## lone Ta adatom on stepped Cu(111) at the B step (triangular microfacet)
transition-state theory on r2SCAN+rVV10 results
remark: this method missed its lab check on barriers; the adatom is metastable, as it's lower once it enters or rearranges the surface; functionals disagree on its spin
jump rate per path parallel to the step at its foot, 25 °C: 5.8e+06 s⁻¹
jump rate per path parallel to the step at its foot, 100 °C: 7.5e+07 s⁻¹
jump rate per path parallel to the step at its foot, 250 °C: 1.4e+09 s⁻¹
jump rate per path parallel to the step at its foot, 400 °C: 7e+09 s⁻¹

## single Ir adatom at an Al-substituted A-type step of Ir(111), with every second edge atom replaced by Al
transition-state theory on RPBE with r2SCAN+rVV10's prefactor results
remark: the same calculation in r2SCAN+rVV10 missed its lab check on barriers; the adatom is metastable, as it's lower once it enters or rearranges the surface; the added element's arrangement is assumed
jump rate per path parallel to the step at its foot, 25 °C: 2.4e-09 s⁻¹
jump rate per path parallel to the step at its foot, 100 °C: 4e-05 s⁻¹
jump rate per path parallel to the step at its foot, 250 °C: 2.6 s⁻¹
jump rate per path parallel to the step at its foot, 400 °C: 1200 s⁻¹

## isolated Mo adatom at an Ge-alloyed close-packed step edge on Mo(110) (Ge in alternate edge sites)
transition-state theory on PBEsol with r2SCAN+rVV10's prefactor results
remark: the same calculation in r2SCAN+rVV10 missed its lab check on barriers; the adatom is metastable, as it's lower once it enters or rearranges the surface; the added element's arrangement is assumed
jump rate per path parallel to the step at its foot, 25 °C: 14 s⁻¹
jump rate per path parallel to the step at its foot, 100 °C: 2600 s⁻¹
jump rate per path parallel to the step at its foot, 250 °C: 1e+06 s⁻¹
jump rate per path parallel to the step at its foot, 400 °C: 2.8e+07 s⁻¹

## a single Cu adatom at a B step (with a triangular microfacet) of Rh(111)
transition-state theory on RPBE with PBEsol's prefactor results
remark: the same calculation in r2SCAN+rVV10 missed its lab check on barriers
jump rate per path parallel to the step at its foot, 25 °C: 140000 s⁻¹
jump rate per path parallel to the step at its foot, 100 °C: 3.9e+06 s⁻¹
jump rate per path parallel to the step at its foot, 250 °C: 1.8e+08 s⁻¹
jump rate per path parallel to the step at its foot, 400 °C: 1.5e+09 s⁻¹

## isolated Ir adatom at the A step of stepped Ru(0001) (square microfacet)
transition-state theory on PBEsol results
remark: the same calculation in r2SCAN+rVV10 missed its lab check on barriers
jump rate per path parallel to the step at its foot, 25 °C: 2.4e-09 s⁻¹
jump rate per path parallel to the step at its foot, 100 °C: 4.5e-05 s⁻¹
jump rate per path parallel to the step at its foot, 250 °C: 3.3 s⁻¹
jump rate per path parallel to the step at its foot, 400 °C: 1700 s⁻¹

## lone Cu adatom on stepped Co(0001) at the B step (triangular microfacet)
transition-state theory on r2SCAN+rVV10 with RPBE's prefactor results
remark: this method missed its lab check on barriers
jump rate per path parallel to the step at its foot, 25 °C: 1.2e+08 s⁻¹
jump rate per path parallel to the step at its foot, 100 °C: 8.3e+08 s⁻¹
jump rate per path parallel to the step at its foot, 250 °C: 7.5e+09 s⁻¹
jump rate per path parallel to the step at its foot, 400 °C: 2.5e+10 s⁻¹